## ordered Ta₀.₂₅Nb₀.₇₅S₂ in No. 10, +1.5% (001) biaxial strain
GFN1-xTB (tight binding) results
remark: doubtful: this method may have relaxed the cell to another structure than the given one
near-Fermi-level density of states (DOS, window half-width ≈ 0.4 eV): 1.187 states/eV per atom
E(ε) − E(0): 3.832 meV atom⁻¹
⟨σ∥⟩ (tension positive): 2.253 GPa

## C₆NbTa₅ in No. 164
revTPSS results
near-Fermi-level density of states (DOS, window half-width ≈ 0.4 eV): 0.321 states/eV per atom

## CFeO₂Sr in No. 123, spin-restricted
DFT-LDA results
near-Fermi-level density of states (DOS, window half-width ≈ 0.4 eV): 0.867 states/eV per atom

## TiTaSi4 in P21/m, P21/m order with 67% unlike pairs
vdW-DF-C09 results
near-Fermi-level density of states (DOS, window half-width ≈ 0.4 eV): 0.396 states/eV per atom

## N₃NbTa₂ in No. 194
DFT (PBE) results
near-Fermi-level density of states (DOS, window half-width ≈ 0.4 eV): 0.269 states/eV per atom

## Te₄WZr in No. 7
DFT (PBE) results
near-Fermi-level density of states (DOS, window half-width ≈ 0.4 eV): 0.615 states/eV per atom

## TiTa3Co8 in P3m1
DFT (PBE) results
near-Fermi-level density of states (DOS, window half-width ≈ 0.4 eV): 1.360 states/eV per atom

## ordered NaMnP₀.₂₅As₀.₇₅ in No. 25, ferromagnetic
DFT (PBEsol) results
near-Fermi-level density of states (DOS, window half-width ≈ 0.4 eV): 0.588 states/eV per atom
spin polarization near EF: -12.75 %
maximum atom-resolved spin moment: 1.702 μ_B

## BiTaC2 in P3m1, on the lattice of BiVC2
PBE+D3(BJ) results
near-Fermi-level density of states (DOS, window half-width ≈ 0.4 eV): 0.339 states/eV per atom

## Au₁₀CdSn in No. 5, -1.5% (001) biaxial strain
DFT (PBE) results
near-Fermi-level density of states (DOS, window half-width ≈ 0.4 eV): 0.325 states/eV per atom
E(ε) − E(0): 3.687 meV atom⁻¹
⟨σ∥⟩ (tension positive): -1.624 GPa

## Ga₁₂Zr in No. 225
DFT (PBEsol) results
near-Fermi-level density of states (DOS, window half-width ≈ 0.4 eV): 0.393 states/eV per atom

## AlFe₂Mo in No. 139, +1.5% (001) biaxial strain
DFT-LDA results
near-Fermi-level density of states (DOS, window half-width ≈ 0.4 eV): 0.794 states/eV per atom
maximum atom-resolved spin moment: 0.844 μ_B